Crystal  System  Method  Remark  Result
hexagonal gallium nitride  nitrogen interstitial next to a silicon substitutional on gallium, Cs geometry, charge q = 0  RPBE at r2SCAN's lattice  -  bond length N-N (at the defect) 1.445 Å; bond length Si-N (the shortest at the defect) 1.669 Å
antiparallel SnSe2/HfSe2 heterobilayer with AbC AcB stacking (SnSe2 on top)  anion positions in capital letters, lowest plane first, strained to remove the lattice mismatch  r2SCAN+rVV10  not checked against measurements  interlayer spacing between the facing atomic planes 3.148 Å; electrostatic potential step (vacuum above minus below) 30.1 mV; interlayer shear mode of rigid layers 13.8 cm-1; interlayer breathing mode of rigid layers 26.6 cm-1; electron transfer from the lower layer to the upper 0.01 ×10¹² cm⁻²
aqueous etch step in which OH⁻ breaks the Si-O bond of the Si(CH3)3-OSi(OH)3 cluster (a model for a silylated oxide or low-k layer)  explicit solvation by 3 further H2O, 1 mol dm⁻³ etchant, by an associative mechanism  B3LYP-D4/C-PCM  this method missed its lab check  Gibbs energy rise at 25 °C (between the two points that set ωB97M-V's barrier) 98.2 kJ/mol
cleavage of bromine from surface-bound SiBrN(CH3)2, with SiN(CH3)2 and Br both staying adsorbed, on C54-TiSi2(111) terminated by silicon  -  rev-vdW-DF2  not checked against measurements  reaction energy (each species adsorbed separately) 0.22 eV
HF on Cl-terminated Si(111), all top-layer Si dangling bonds capped by Cl  undissociated, 0.87 molecules/nm²  HSE06-D3//r2SCAN+rVV10  not checked against measurements  adsorption energy (negative if bound) -0.13 eV
initially bare ZrO2(-111) (monoclinic phase) + 5.3 HCl/nm² adsorbed  reaction HCl(g) → HCl(surface, split or whole), 1.33 nm² supercell  r2SCAN+rVV10  not checked against measurements; a rebuilt layer, which a real surface needn't reach  mean reaction energy (from zero up to this coverage) -1.71 eV; mean reaction energy (from 3.0 per nm² up to this coverage) -1.39 eV
the aqueous cleavage of the Si-N bond of SiH2(NH2)-NHSiH3 (a cluster model of hydrogen-rich nitride or polysilazane) by HF2⁻  3 further explicit waters, etchant at 1 mol/L, associative path  r2SCAN-D4/SMD//B3LYP-D4  this method missed its lab check  Gibbs energy of the third intermediate relative to the separated reactants (adduct, 25 °C) -13.9 kJ/mol; Gibbs energy of the product complex relative to the separated reactants (25 °C) -51.5 kJ/mol
hydrogen interstitial defect in a-Ga-Zn-O, Ga/Zn = 5/1  E_F = E_CBM, μ = ½E(H2)  HSE06  a learned potential made the glass; the activation energy is too high, to judge by measurements  standard deviation over samples of the lowest formation energy plus long-range migration barrier (charge +1) 0.14 eV
fcc Rh Σ25(430)[001] STGB  -  r²SCAN  not checked against measurements  work of separation 4.06 J/m²
tetragonal P42/nmc ZrO2 with Ca and Ta substituting 3.12% and 6.25% of the cations, respectively  zero stress, one Zr29Ta2CaO64 special quasirandom structure (SQS)  HSE06  not checked against measurements  shortest edge of the pseudocubic cell 5.079 Å; middle edge of the pseudocubic cell 5.085 Å; longest edge of the pseudocubic cell 5.212 Å
gas-phase ion-pair formation e⁻ + MoO2(OEt) → MoO(OEt)⁺ + O⁻ + e⁻  -  ωB97M-V//ωB97X-D3(BJ)  not checked against measurements; unsure, as CCSD(T) disagrees  thermochemical threshold energy at 0 K 12.24 eV
single Zn atom on freestanding graphene with a four-atom vacancy (one C atom and its three neighbours missing)  -  r2SCAN+rVV10  this method missed its lab check  binding energy (at its deepest site, against the free atom, positive if bound) 0.16 eV; energy relative to bulk Zn (at its deepest site) 1.52 eV; energy relative to an adatom on the pristine sheet (at its deepest site) -0.02 eV
substitutional Mo at a site 2.4 Å below the Al(111) surface  -  RPBE on rescaled rev-vdW-DF2 geometries  the same calculation in rev-vdW-DF2 missed its lab check on pure metals  substitution energy (Mo taken from solid Mo, Al returned to solid Al) -0.48 eV; segregation energy (from the like site 4.7 Å deep, negative if this site is favored) 0.39 eV
the gas-phase reaction YCp2(NH2) → YCp2 + NH2  -  ωB97M-V//PBE0-D3(BJ)  not checked against measurements  bond dissociation enthalpy at 298 K 427.5 kJ/mol; Gibbs energy of reaction at 298 K and 1 bar 379 kJ/mol; Gibbs energy of reaction at 500 K and 1 bar 345 kJ/mol; Gibbs energy of reaction at 700 K and 1 bar 312 kJ/mol
antiparallel bilayer of WSi2N4 on MoSi2N4 sliding from AbBcBbA BaAcAaB to AbBcBbA CbBaBbC stacking  anion positions in capital letters, lowest plane first, strained to remove the lattice mismatch  LDA  not checked against measurements  peak interlayer shear stress (out of AbBcBbA BaAcAaB stacking) 1158 MPa
adsorbate-free rutile-type TiO2(110)  etch step CH3Cl(g) → CH3 (on 1 O) + Cl (on 1 Ti) (CH3Cl breaking its C-Cl bond), 1.15 nm² supercell  HSE06-D3(BJ)//r2SCAN+rVV10  not checked against measurements; sensitive to the slab's thickness  adsorption energy before reaction (negative if bound) -0.74 eV; reaction energy (from the separated reactants to the product) -1.43 eV